Simulation summary

formula; space group; case; functional; result
antiperovskite La3AlC; -; +1.2% shear strain between [110] and [001]; SevenNet-l3i5 (machine-learned potential); "energy relative to the unstrained cell 0.280 meV/atom; shear stress 0.265 GPa"
GaAlNP; P3m1; -3% uniaxial strain along [11-20], other dimensions held; MACE-MPA-0+D3(BJ) (machine-learned potential); "energy relative to the unstrained cell 6.300 meV/atom; uniaxial stress, positive in tension -4.468 GPa"
Al2PAs; Cm; +1% uniaxial strain along [100], other dimensions held; MACE-MPA-0+D3(BJ) (machine-learned potential); "energy relative to the unstrained cell 1.132 meV/atom; uniaxial stress, positive in tension 1.685 GPa"
YFe2B2; I4/mmm; -4.5% biaxial strain in the (100) plane; MACE-MPA-0 (machine-learned potential); "energy relative to the unstrained cell 48.16 meV/atom; mean in-plane stress, positive in tension -13.30 GPa"
CdZnSnO4; Pmma; +3% uniaxial strain along [001]; GGA-PBEsol; "energy relative to the unstrained cell 3.945 meV/atom; uniaxial stress, positive in tension 3.397 GPa"
Ge8SiC; Imm2; +1.12% shear strain between [100] and [010]; PET-OMat-S (machine-learned potential); "energy relative to the unstrained cell 0.341 meV/atom; shear stress 0.436 GPa"
BaPbZr2O6; Pmm2; +3% biaxial strain in the (001) plane; LAK; "energy relative to the unstrained cell 20.85 meV/atom; mean in-plane stress, positive in tension 7.373 GPa"
Bi5SbSe6; P3m1; +4.5% shear strain between [1-100] and [0001]; PBE+D3(BJ); "energy relative to the unstrained cell 6.303 meV/atom; shear stress 1.607 GPa"
Ba2TiSnO6; P4/mmm; +2.4% biaxial strain in the (001) plane, other dimensions held; r²SCAN; "energy relative to the unstrained cell 17.32 meV/atom; mean in-plane stress, positive in tension 8.465 GPa"
GeSi7; P-43m; -1.2% biaxial strain in the (001) plane; PET-MAD-S 1.6 (machine-learned potential); "energy relative to the unstrained cell 2.609 meV/atom; mean in-plane stress, positive in tension -1.769 GPa"
TiNbN2; P4/mmm; -1% uniaxial strain along [110]; PET-MAD-S 1.6 (machine-learned potential); "energy relative to the unstrained cell 1.724 meV/atom; uniaxial stress, positive in tension -5.479 GPa"
cubic barium titanate; Pm-3m; -2.4% uniaxial strain along [110]; GGA-PBEsol; "energy relative to the unstrained cell 6.867 meV/atom; uniaxial stress, positive in tension -7.460 GPa"